Compound  Space group  System  Theory  Remark  Result
ordered In0.8Al0.2P0.2As0.8  Imm2  under uniaxial strain of +3% in the [100] direction, other dimensions fixed  SOGGA11  -  ΔE vs. the undeformed cell 6.703 meV/atom; applied uniaxial stress (σ > 0 for tension) 2.719 GPa
Si7C  P-4m2  -2.4% biaxial strain in the (110) plane  PET-OMAD-S (machine-learned potential)  -  ΔE vs. the undeformed cell 10.89 meV/atom; average in-plane stress (σxx + σyy)/2 (tensile > 0) -4.418 GPa
SiC  C2/m  -3.6% uniaxial strain along [100], other dimensions held  PET-OMat-S (machine-learned potential)  -  ΔE vs. the undeformed cell 17.80 meV/atom; applied uniaxial stress (σ > 0 for tension) -14.45 GPa
altaite (PbTe)  -  +2.25% uniaxial strain parallel to [110]  PET-OMat-S (machine-learned potential)  -  ΔE vs. the undeformed cell 1.832 meV/atom; applied uniaxial stress (σ > 0 for tension) 0.732 GPa
hexagonal WSi2  P6222  +0.5% uniaxial strain parallel to [1-100]  r2SCAN  -  ΔE vs. the undeformed cell 0.420 meV/atom; applied uniaxial stress (σ > 0 for tension) 2.005 GPa
At2 Pb1  P63mc  +1.2% uniaxial strain parallel to [11-20]  LDA  -  ΔE vs. the undeformed cell 0.410 meV/atom; applied uniaxial stress (σ > 0 for tension) 0.263 GPa
InSe  C2/m  -0.75% biaxial strain in the (100) plane  PET-MAD-S 1.6+D3(BJ) (machine-learned potential)  doubtful: it relaxed to a cell whose proportions differ from the given one's by over 8%  ΔE vs. the undeformed cell 0.602 meV/atom; average in-plane stress (σxx + σyy)/2 (tensile > 0) -0.453 GPa
Al2 B3 N5  Imm2  (001)-plane biaxial strain: +1%  PET-OMAD-S+D3(BJ) (machine-learned potential)  -  ΔE vs. the undeformed cell 2.309 meV/atom; average in-plane stress (σxx + σyy)/2 (tensile > 0) 4.930 GPa
ordered Mg0.5Zn0.5S  P-4m2  (001) plane strained biaxially by +2%, remaining dimensions unchanged  PBEsol  -  ΔE vs. the undeformed cell 6.238 meV/atom; average in-plane stress (σxx + σyy)/2 (tensile > 0) 2.652 GPa
beta-Li3Sb  -  (001)-plane biaxial strain: +3%  r2SCAN  -  ΔE vs. the undeformed cell 4.442 meV/atom; average in-plane stress (σxx + σyy)/2 (tensile > 0) 1.315 GPa
As1 In7 N2 P4  R3m  -1.5% uniaxial strain parallel to [11-20]  r2SCAN  -  ΔE vs. the undeformed cell 1.391 meV/atom; applied uniaxial stress (σ > 0 for tension) -1.340 GPa
Zr2Ni2Sn intermetallic  Cmmm  (010)-plane biaxial strain: -0.75%  SevenNet-l3i5 (machine-learned potential)  -  ΔE vs. the undeformed cell 0.910 meV/atom; average in-plane stress (σxx + σyy)/2 (tensile > 0) -1.099 GPa
ordered Mg0.5Cd0.5S  P3m1  under uniaxial strain of -3% in the [1-100] direction, other dimensions fixed  BEEF-vdW  -  ΔE vs. the undeformed cell 6.083 meV/atom; applied uniaxial stress (σ > 0 for tension) -2.412 GPa
calcium magnesium phosphide CaMg2P2  P-3m1  -2.4% uniaxial strain parallel to [0001]  PBEsol+D3(BJ)  -  ΔE vs. the undeformed cell 3.629 meV/atom; applied uniaxial stress (σ > 0 for tension) -2.210 GPa
wurtzite BeO  P63mc  (10-10)-plane biaxial strain: -1%  r2SCAN  -  ΔE vs. the undeformed cell 2.451 meV/atom; average in-plane stress (σxx + σyy)/2 (tensile > 0) -5.286 GPa
SnSi2Ge3  Cm  +2% biaxial strain in the (001) plane, other dimensions held  rVV10  -  ΔE vs. the undeformed cell 8.469 meV/atom; average in-plane stress (σxx + σyy)/2 (tensile > 0) 2.564 GPa